Q: What does r²SCAN give for ordered Zr₀.₅Ti₀.₅S₂ (Pmmn)?
A: The density is 3.153 g/cc, the nearest-neighbor distance averaged over all atoms is 2.417 Å, the a is 3.568 Å, the lattice parameter b is 4.945 Å, the c lattice constant is 15.96 Å and the mean S-site bond distance (CN = 2) is 2.448 Å.

Q: What does PBEsol give for Hg₂SnS₂Te (Imm2)?
A: The density is 8.252 g/cc, the nearest-neighbor distance averaged over all atoms is 2.733 Å, the a is 4.053 Å, the lattice parameter b is 5.662 Å, the c lattice constant is 12.48 Å and the mean Hg-site bond distance (CN = 6) is 2.891 Å.

Q: What does r²SCAN give for PbMgSSe (P4/mmm)?
A: The density is 5.827 g/cc, the nearest-neighbor distance averaged over all atoms is 2.854 Å, the a is 4.135 Å, the c lattice constant is 5.708 Å and the mean Mg-site bond distance (CN = 6) is 2.901 Å.

Task: estimate the rev-vdW-DF2 result for TiReS₂Se₂ (P3m1).
Answer: density 6.446 g/cc, nearest-neighbor distance averaged over all atoms 2.456 Å, a 3.352 Å, c lattice constant 12.08 Å and mean Ti-site bond distance (CN = 6) 2.491 Å

Task: estimate the r²SCAN result for ordered In₀.₅Ga₀.₂₅Al₀.₂₅P (R3m).
Answer: density 4.074 g/cc, nearest-neighbor distance averaged over all atoms 2.409 Å, a 4.014 Å, c lattice constant 39.46 Å and mean P-site bond distance (CN = 4) 2.462 Å

Task: estimate the PBEsol result for HfSiC2 (P3m1).
Answer: density 7.389 g/cc, nearest-neighbor distance averaged over all atoms 1.980 Å, a 3.291 Å, c lattice constant 11.05 Å and mean Hf-site bond distance (CN = 4) 2.113 Å

Task: estimate the PBEsol result for GeSe (F4̄3m).
Answer: density 4.173 g/cc, nearest-neighbor distance averaged over all atoms 2.696 Å, a 6.226 Å and minimum pair distance r_min around Ge sites 2.696 Å
When GeSe (Pnma) is measured, the density is 5.6 g/cm³.

Task: estimate the r²SCAN result for HgPb2 (I4/mcm).
Answer: density 11.66 g/cc, nearest-neighbor distance averaged over all atoms 3.172 Å, a 7.597 Å, c lattice constant 6.068 Å and mean Hg-site bond distance (CN = 10) 3.199 Å
Experimentally, HgPb2 (body-centred tetragonal, I4/mmm) has a density of 12.1 g/cm³ (X-ray density).

Q: What does r²SCAN give for Ge2Sn3 (R-3m)?
A: The density is 5.467 g/cc, the nearest-neighbor distance averaged over all atoms is 2.671 Å, the a is 4.405 Å, the c lattice constant is 54.37 Å and the mean Sn-site bond distance (CN = 4) is 2.755 Å.

Q: What does r2SCAN+rVV10 give for PbGeSe₂ (P4mm)?
A: The density is 6.936 g/cc, the nearest-neighbor distance averaged over all atoms is 2.762 Å, the a is 5.051 Å, the c lattice constant is 4.108 Å and the mean Pb-site bond distance (CN = 4) is 2.957 Å.

Q: What does PBE give for HfSi₅N₈ (I4̄)?
A: The density is 4.792 g/cc, the nearest-neighbor distance averaged over all atoms is 1.767 Å, the a is 6.703 Å, the c lattice constant is 6.648 Å and the mean Hf-site bond distance (CN = 4) is 1.995 Å.

Task: estimate the PBEsol result for HfCrN₂ (P6̄m2).
Answer: density 10.77 g/cc, nearest-neighbor distance averaged over all atoms 2.127 Å, a 2.989 Å, c lattice constant 5.149 Å and mean Cr-site bond distance (CN = 6) 2.100 Å

Task: estimate the PBEsol result for CuInW₂O₈ (P2).
Answer: density 8.069 g/cc, nearest-neighbor distance averaged over all atoms 1.902 Å, a 4.787 Å, lattice parameter b 5.801 Å, c lattice constant 4.997 Å and interaxial angle β in the conventional cell 91.24 °

Q: What does r2SCAN+D3(BJ) give for AlTaS₂Se₂ (Pm)?
A: The density is 5.574 g/cc, the nearest-neighbor distance averaged over all atoms is 2.454 Å, the a is 5.942 Å, the lattice parameter b is 3.491 Å, the c lattice constant is 6.177 Å and the interaxial angle β in the conventional cell is 91.37 °.

Q: What does PBEsol give for LaFeO₃ (Imma)?
A: The density is 7.215 g/cc, the nearest-neighbor distance averaged over all atoms is 2.029 Å, the a is 5.384 Å, the lattice parameter b is 7.606 Å, the c lattice constant is 5.457 Å and the minimum pair distance r_min around Fe sites is 1.928 Å.
Measurements on LaFeO3 (orthorhombic, Pnma) find a density of 6.63 g/cm³.

Q: What does PBEsol give for Cu (Im-3m)?
A: The density is 9.177 g/cc, the nearest-neighbor distance averaged over all atoms is 2.463 Å, the a is 2.844 Å and the minimum pair distance r_min around Cu sites is 2.463 Å.
Measurements on Cu (fc cubic, Fm-3m) find a density of 8.96 g/cm³ (293 K).

Task: estimate the PBEsol result for TaCoAl₁₀ (R3̄).
Answer: density 4.639 g/cc, nearest-neighbor distance averaged over all atoms 2.677 Å, a 4.914 Å, c lattice constant 26.17 Å and mean Ta-site bond distance (CN = 12) 2.804 Å

Q: What does PBEsol give for ordered Cd₀.₅Zn₀.₅Se₀.₅Te₀.₅ (R3m)?
A: The density is 5.687 g/cc, the nearest-neighbor distance averaged over all atoms is 2.537 Å, the a is 4.300 Å, the c lattice constant is 21.02 Å and the mean Cd-site bond distance (CN = 4) is 2.681 Å.

Task: estimate the PBEsol result for Sc2InN3 (P4/mmm).
Answer: density 5.861 g/cc, nearest-neighbor distance averaged over all atoms 2.234 Å, a 3.197 Å, c lattice constant 13.69 Å and mean In-site bond distance (CN = 6) 2.283 Å

Task: estimate the PBEsol result for CuNbO₃ (R3̄c).
Answer: density 6.224 g/cc, nearest-neighbor distance averaged over all atoms 1.964 Å, a 5.148 Å, c lattice constant 14.26 Å and mean Cu-site bond distance (CN = 3) 1.955 Å

Q: What does r²SCAN give for ZrTiSi2O8 (P321) (P321 order with 0% unlike pairs)?
A: The density is 2.301 g/cc, the nearest-neighbor distance averaged over all atoms is 1.724 Å, the a is 5.293 Å and the c lattice constant is 19.23 Å.

Q: What does PBE give for NaCl-type CdSe?
A: The density is 6.764 g/cc, the nearest-neighbor distance averaged over all atoms is 2.864 Å, the a is 5.728 Å and the minimum pair distance r_min around Cd sites is 2.864 Å.
Experiment gives CdSe (P63mc) a density of 5.66 g/cm³.

Task: estimate the PBE result for LuZrNbAl (Pmm2).
Answer: density 7.546 g/cc, nearest-neighbor distance averaged over all atoms 2.998 Å, a 3.172 Å, lattice parameter b 4.940 Å, c lattice constant 5.421 Å and mean Zr-site bond distance (CN = 12) 3.125 Å

Task: estimate the PBEsol result for LiCuSb (P6₃mc).
Answer: density 6.121 g/cc, nearest-neighbor distance averaged over all atoms 2.636 Å, a 4.362 Å, c lattice constant 6.329 Å and mean Cu-site bond distance (CN = 7) 2.669 Å

Q: What does PBE give for PbC3 (P-4m2)?
A: The density is 8.215 g/cc, the nearest-neighbor distance averaged over all atoms is 1.867 Å, the a is 2.733 Å, the c lattice constant is 6.582 Å and the mean Pb-site bond distance (CN = 4) is 2.733 Å.

Task: estimate the PBEsol result for YMg₃Si₂ (P6/mmm).
Answer: density 2.983 g/cc, nearest-neighbor distance averaged over all atoms 2.803 Å, a 5.724 Å, c lattice constant 4.277 Å and mean Mg-site bond distance (CN = 8) 2.782 Å

Q: What does PBE give for HfNbGe₂Si₂ (C2)?
A: The density is 8.044 g/cc, the nearest-neighbor distance averaged over all atoms is 2.641 Å, the a is 5.046 Å, the lattice parameter b is 8.677 Å, the c lattice constant is 5.119 Å and the interaxial angle β in the conventional cell is 119.4 °.

Task: estimate the r2SCAN+D3(BJ) result for InBNP (P6̄m2).
Answer: density 4.077 g/cc, nearest-neighbor distance averaged over all atoms 1.967 Å, a 3.407 Å, c lattice constant 6.912 Å and mean In-site bond distance (CN = 3) 1.967 Å

Q: What does PBE give for CaMgRb2F6 (Fm-3m) (-1% uniaxial strain along [001])?
A: The density is 3.644 g/cc, the nearest-neighbor distance averaged over all atoms is 2.255 Å, the minimum distance from F to its nearest neighbors is 2.016 Å, the d_max from F to its first coordination shell is 2.275 Å and the average transverse strain is 0.230 %.

Q: What does r²SCAN give for HfSi (Cmmm)?
A: The density is 9.817 g/cc, the nearest-neighbor distance averaged over all atoms is 2.702 Å, the a is 3.867 Å, the lattice parameter b is 4.788 Å, the c lattice constant is 3.774 Å and the mean Hf-site bond distance (CN = 12) is 2.943 Å.
In the lab, HfSi (Pnma) shows a density of 10.28 g/cm³ (X-ray).

Task: estimate the r²SCAN result for CuZnH2 (P4/mmm).
Answer: density 6.329 g/cc, nearest-neighbor distance averaged over all atoms 1.916 Å, a 3.619 Å, c lattice constant 2.624 Å and mean Cu-site bond distance (CN = 8) 2.235 Å

Task: estimate the PBEsol result for Cs2AgYCl6 (Fm-3m) (+1.5% uniaxial strain along [001]).
Answer: density 3.780 g/cc, nearest-neighbor distance averaged over all atoms 2.835 Å, minimum distance from Cl to its nearest neighbors 2.604 Å, d_max from Cl to its first coordination shell 2.748 Å and average transverse strain -0.458 %